{"compound": "Br3 Ca3 Sb1", "space_group": "No. 221", "method": "PBEsol+D3(BJ)-ATM", "theoretical largest spacing between adjacent energy levels near the Fermi level [eV]": 1.578, "theoretical electronic gap between occupied and empty levels [eV]": 1.578}
{"compound": "Al1 Mo1", "space_group": "No. 227", "system": "zinc dopant on an aluminum site (ZnAl), 1/16 substitution", "method": "r²SCAN", "substitutional energy [eV]": 0.86}
{"compound": "Ac4 Mg2 N1 Ni2 O11", "space_group": "No. 6", "system": "widely separated impurity pair", "method": "BEEF-vdW", "net spin magnetic moment per cell [μ_B]": 2, "maximum site-projected spin moment [μ_B]": 0.524}
{"compound": "O2 Si1", "space_group": "No. 4", "system": "palladium dopant on a silicon site (PdSi) (site 2 of 2), 1/16 substitution", "method": "optB86b-vdW", "theoretical largest spacing between adjacent energy levels near the Fermi level [eV]": 2.151, "theoretical electronic gap between occupied and empty levels [eV]": 0.429, "observed": "undoped O2 Si1 (amorphous, fused silica): band gap = 9.0 eV (298 K)"}
{"compound": "PtNi2Cu3", "space_group": "R-3m", "system": "(0001) surface, 18.8 Å film", "method": "r²SCAN", "⟨dNN⟩ [Å]": 2.533, "distance between the top and bottom atomic planes of the slab [Å]": 16.75, "shortest interatomic distance [Å]": 2.525}
{"compound": "Co8 Ti1", "space_group": "No. 139", "method": "SevenNet-0 (machine-learned potential)", "polycrystalline shear modulus in the Voigt-Reuss-Hill approximation [GPa]": 66.57, "VRH Young's modulus [GPa]": 172.4, "C11 [GPa]": 260.5, "C12 [GPa]": 40.31, "C13 [GPa]": 116.4, "C33 [GPa]": 192.6}
{"compound": "K4Ag2SbBi", "space_group": "Amm2", "method": "r²SCAN", "heat of formation [eV per atom]": -0.46}
{"compound": "Pt8 Ru1", "space_group": "No. 139", "method": "LDA", "remark": "doubtful: it includes the strain energy of another functional's geometry", "heat of formation [eV per atom]": 0.03}
{"compound": "beta-Co2As2O7", "space_group": "C2/m", "system": "(110) surface, 14.9 Å film", "method": "r2SCAN+rVV10", "theoretical Eg [eV]": 1.38}
{"compound": "BaCdS2", "space_group": "Pnma", "method": "OFR2", "theoretical largest spacing between adjacent energy levels near the Fermi level [eV]": 1.802, "theoretical electronic gap between occupied and empty levels [eV]": 1.802}
{"compound": "Pd4 Y1 Zn8", "space_group": "No. 12", "system": "neutral zinc monovacancy (VZn) (site 2 of 4), 26-site supercell, all Δμ = 0 relative to the elemental phases", "method": "r²SCAN", "E_f [eV]": 0.92}
{"compound": "Ca1 O8 Re2", "space_group": "No. 12", "method": "r2SCAN+D3(BJ)", "volume [Å^3/atom]": 15.8}
{"compound": "F8 Hf1 Sn2", "space_group": "No. 12", "method": "HSE", "theoretical minimum direct band gap [eV]": 5.168, "harmonic mean of the directional hole effective masses [m_e]": 1.067}
{"compound": "As1 Au1 Ca1 O6 Sr1", "space_group": "No. 8", "method": "RS-DDH", "theoretical Eg [eV]": 3.67}
{"compound": "Hf1 Mo2 Ta6", "space_group": "No. 12", "method": "HSE", "remark": "doubtful: it includes the strain energy of another functional's geometry", "heat of formation [eV per atom]": -0.09}
{"compound": "Mg2Cd4Se3Te3", "space_group": "Cm", "method": "r²SCAN", "a [Å]": 16.49, "cell length b [Å]": 4.459, "unit-cell edge length c [Å]": 10.59}
{"compound": "Ba1 Ga1 Ir1 O6", "space_group": "No. 149", "method": "MACE-MPA-0 (machine-learned potential)", "polycrystalline shear modulus in the Voigt-Reuss-Hill approximation [GPa]": 26.72, "VRH Young's modulus [GPa]": 71.59, "C11 [GPa]": 134.9, "C12 [GPa]": 74.47, "C13 [GPa]": 46.60, "C33 [GPa]": 90.74}
{"compound": "ordered Sn₀.₅Ge₂Si₀.₅N₄", "space_group": "No. 216", "system": "gallium dopant on a germanium site (GaGe), x_Ga = 6.25%", "method": "HSE", "theoretical largest spacing between adjacent energy levels near the Fermi level [eV]": 3.035, "theoretical electronic gap between occupied and empty levels [eV]": 0.000}
{"compound": "Mo2 Ta1 Ti1", "space_group": "No. 123", "system": "vanadium dopant on a tantalum site, 1/8 substitution", "method": "GGA-PBEsol", "electronic DOS in a window of about ±0.4 eV centered on the Fermi energy [states/eV per atom]": 1.161}
{"compound": "ordered MgAl₀.₅In₁.₅Te₄", "space_group": "No. 5", "method": "PET-OMAD-S (machine-learned potential)", "volume [Å^3/atom]": 33.6}
{"compound": "Pd3 Pt1 Si4 Sr2", "space_group": "No. 21", "system": "neutral nitrogen interstitial (Nᵢ), 30-atom simulation cell", "method": "GGA-PBEsol", "electronic DOS in a window of about ±0.4 eV centered on the Fermi energy [states/eV per atom]": 0.413}
{"compound": "Pb4SnSTe4", "space_group": "Cm", "method": "HSE", "remark": "doubtful", "harmonic mean of the directional hole effective masses [m_e]": 0.094}
{"compound": "ordered CoGa₀.₂Al₀.₈", "space_group": "No. 123", "system": "(1 1 0)-oriented surface, 4.0 Å thick layer", "method": "GGA-PBEsol", "maximum site-projected spin moment [μ_B]": 0.731}
{"compound": "RbScO2", "space_group": "I-42d", "system": "Zr substituting for Sc, 1 in 8", "method": "r²SCAN", "a [Å]": 6.030, "unit-cell edge length c [Å]": 8.609, "⟨d⟩ from the doped site to its 4 NNs [Å]": 1.975, "atomic volume change ΔΩ/Ω0 [%]": 2.920}